Calculated properties

Q: What does PET-OMat-S (machine-learned potential) give for KCdSb [P63/mmc]?
A: The arithmetic mean of the Voigt and Reuss shear moduli is 12.84 GPa, the Hill-averaged Young's modulus is 31.69 GPa, the elastic stiffness coefficient c11 is 62.36 GPa, the elastic stiffness coefficient c12 is 21.98 GPa, the elastic stiffness coefficient c13 is 5.49 GPa and the elastic stiffness coefficient c33 is 20.61 GPa.

Q: What does rMS-RPBEl give for Ti4Ag [I4/mmm]?
A: The mean atomic volume is 17.3 A^3/atom.

Q: What does WC give for NbMo2Al [Ama2]?
A: The calculated band gap is 0.00 eV.

Q: What does PBEsol give for RbSr2TaO5 [Immm]?
A: The K_0 is 105 GPa.

Task: estimate the r²SCAN result for AgCu2AsTe4 [I-42m] (+1.6% biaxial strain in the (001) plane, other dimensions held).
Answer: frequency of the lowest Γ-point optical mode (negative values denote imaginary frequencies) 38.01 cm⁻¹

Task: estimate the PBEsol result for ZrGe2O6 [P-31m].
Answer: static dielectric constant κ 22.0

Task: estimate the r²SCAN result for YTiNbIr2 [I-4m2].
Answer: mean atomic volume 19.8 A^3/atom

Q: What does PBEsol give for ZrV2TaN4 [P2/m]?
A: The K_0 is 288 GPa.